Calculated properties

Compound & Symmetry & System & Method & Result \\
\hline
KGa$_{3}$Cl$_{8}$ & P2/c, No. 13 & - & HSE06 & theoretical minimum direct energy gap 5.02 eV; bandgap calculated with spin–orbit coupling (SOC) 4.95 eV \\
Cs$_{3}$Ca$_{8}$Ni$_{8}$Ru$_{16}$Si$_{8}$P$_{16}$ & Immm, No. 71 & - & r2SCAN & V/N 18.4 Å³ per atom \\
Sc$_{2}$Ti$_{6}$TaN$_{9}$ & P$\bar{3}$1m, No. 162 & - & r2SCAN & shear modulus G 191 GPa; Young's modulus E 467 GPa \\
NiIn3 & I4/mmm & (105) surface, no spin & RPBE & work function φ 3.84 eV \\